Computed values

Ba2CrF6 [I4/mmm]; r2SCAN+U; crystal density 5.24 g cm⁻³; formation energy ΔEcp relative to the most competing phases 64 meV/atom
europium copper beryllium germanide (Eu3CuBe2Ge3) [P-6m2]; r²SCAN; crystal density 6.72 g cm⁻³; formation energy ΔEcp relative to the most competing phases 47 meV/atom; cohesive energy Ec 3.84 eV per atom; electronic DOS g(EF) 0.84 per eV per atom
cubic Laves phase NdMg2; PBE; crystal density 3.92 g cm⁻³; formation energy ΔEcp relative to the most competing phases 15 meV/atom; electronic DOS g(EF) 1.07 per eV per atom
rubidium osmium tantalum oxide (Rb2OsTaO6) [Imma]; r²SCAN; crystal density 7.11 g cm⁻³; cohesive energy Ec 5.56 eV per atom
sodium lithium beryllium arsenide (NaLiBe2As2) [P6_3/mmc]; r²SCAN; crystal density 3.17 g cm⁻³; formation energy ΔEcp relative to the most competing phases 25 meV/atom; cohesive energy Ec 3.20 eV per atom
sodium lutetium fluoride (NaLuF4) [P4/mmm]; r²SCAN; crystal density 6.03 g cm⁻³; formation energy ΔEcp relative to the most competing phases 19 meV/atom; cohesive energy Ec 5.42 eV per atom
CdMnCrO4 [P4122]; r2SCAN+U; crystal density 5.77 g cm⁻³; formation energy ΔEcp relative to the most competing phases 19 meV/atom
titanium oxide (Ti5O7) [C2/m]; r²SCAN; crystal density 4.79 g cm⁻³; formation energy ΔEcp relative to the most competing phases 27 meV/atom; cohesive energy Ec 6.69 eV per atom; electronic DOS g(EF) 0.43 per eV per atom
Rb3GdO3 [Cmcm]; r²SCAN; crystal density 4.49 g cm⁻³; formation energy ΔEcp relative to the most competing phases 18 meV/atom; cohesive energy Ec 4.18 eV per atom
siderite (FeCO3) [R-3c]; PBE; crystal density 3.87 g cm⁻³; formation energy ΔEcp relative to the most competing phases 92 meV/atom; cohesive energy Ec 5.60 eV per atom; vs experiment: density = 3.9 g/cm³ (siderite, specific gravity)
FeSbOF6 [Cc]; r2SCAN+U; crystal density 3.78 g cm⁻³; formation energy ΔEcp relative to the most competing phases 23 meV/atom
Ba2MnUO6 [Fm-3m]; r2SCAN+U; crystal density 7.22 g cm⁻³; formation energy ΔEcp relative to the most competing phases -35 meV/atom
CsFeF5 [Immm]; r2SCAN+U; crystal density 4.03 g cm⁻³; formation energy ΔEcp relative to the most competing phases 2 meV/atom
cesium rubidium thallium iodide (CsRbTl2I6) [Fm-3m]; r2SCAN+rVV10; crystal density 5.01 g cm⁻³; formation energy ΔEcp relative to the most competing phases 72 meV/atom; cohesive energy Ec 2.45 eV per atom; electronic DOS g(EF) 0.26 per eV per atom
cesium thallium niobium telluride (Cs2TlNbTe4) [I-42d]; r2SCAN+rVV10; crystal density 4.87 g cm⁻³; formation energy ΔEcp relative to the most competing phases 71 meV/atom; cohesive energy Ec 3.36 eV per atom
manganese zinc arsenide (Mn2ZnAs2) [P4_2/nmc]; r2SCAN+rVV10; crystal density 5.45 g cm⁻³; formation energy ΔEcp relative to the most competing phases 32 meV/atom; cohesive energy Ec 3.28 eV per atom
europium iridium beryllium silicide (EuIr2BeSi) [I4mm]; PBE; crystal density 11.42 g cm⁻³; formation energy ΔEcp relative to the most competing phases -18 meV/atom; cohesive energy Ec 5.74 eV per atom; electronic DOS g(EF) 0.62 per eV per atom
actinium copper germanide (AcCuGe) [P6_3/mmc]; r²SCAN; crystal density 8.38 g cm⁻³; formation energy ΔEcp relative to the most competing phases -60 meV/atom; cohesive energy Ec 4.44 eV per atom; electronic DOS g(EF) 0.19 per eV per atom
calcium lead fluoride (CaPbF6) [Fm-3m]; r²SCAN; crystal density 3.74 g cm⁻³; formation energy ΔEcp relative to the most competing phases 8 meV/atom; cohesive energy Ec 4.17 eV per atom
calcium platinum silicide (CaPtSi) [P6_3/mmc]; PBE; crystal density 6.85 g cm⁻³; formation energy ΔEcp relative to the most competing phases 51 meV/atom; cohesive energy Ec 4.93 eV per atom; electronic DOS g(EF) 0.66 per eV per atom
bismuth copper fluoride (BiCuF6) [R-3]; r²SCAN; crystal density 5.60 g cm⁻³
AgBeP [F-43m]; r2SCAN+rVV10; crystal density 5.67 g cm⁻³; formation energy ΔEcp relative to the most competing phases 367 meV/atom; cohesive energy Ec 3.40 eV per atom; electronic DOS g(EF) 0.25 per eV per atom
barium thorium oxide (BaThO3) [R-3c]; r²SCAN; crystal density 7.54 g cm⁻³; formation energy ΔEcp relative to the most competing phases 19 meV/atom; cohesive energy Ec 6.92 eV per atom; vs experiment: BaThO3 (phase not stated): density = 7.66 g/cm³
copper chromium oxide (CuCrO4) [Cmcm]; PBE; crystal density 3.98 g cm⁻³; formation energy ΔEcp relative to the most competing phases 24 meV/atom; cohesive energy Ec 4.68 eV per atom
TiWRu2 [Fm-3m], no spin; r²SCAN; crystal density 12.29 g cm⁻³; cohesive energy Ec 6.52 eV per atom; electronic DOS g(EF) 1.64 per eV per atom
lithium tin sulfide (Li4SnS4) [I222]; PBEsol; crystal density 2.53 g cm⁻³; vs experiment: Li4SnS4 (orthorhombic, Pnma): density = 2.6 g/cm³ (100 K, X-ray density)
K3Au3Bi2 intermetallic [R-3m]; r2SCAN+rVV10; crystal density 7.78 g cm⁻³; formation energy ΔEcp relative to the most competing phases -19 meV/atom; cohesive energy Ec 2.82 eV per atom
Ba2CoInO5 [Imma]; r2SCAN+U; crystal density 6.21 g cm⁻³; formation energy ΔEcp relative to the most competing phases -54 meV/atom
ScFe2Si2 [Pbcm], no spin; r²SCAN; crystal density 5.55 g cm⁻³; cohesive energy Ec 4.97 eV per atom; electronic DOS g(EF) 1.23 per eV per atom
K4BeAs2 [R-3m]; r²SCAN; crystal density 2.18 g cm⁻³; formation energy ΔEcp relative to the most competing phases -67 meV/atom; cohesive energy Ec 2.41 eV per atom
silver fluoride (AgF3) [P6_122]; r²SCAN; crystal density 4.85 g cm⁻³; formation energy ΔEcp relative to the most competing phases -32 meV/atom; cohesive energy Ec 2.53 eV per atom
lanthanum rhenium boride (LaRe4B4) [P4_2/n]; r²SCAN; crystal density 12.96 g cm⁻³; formation energy ΔEcp relative to the most competing phases 38 meV/atom; cohesive energy Ec 6.90 eV per atom; electronic DOS g(EF) 0.47 per eV per atom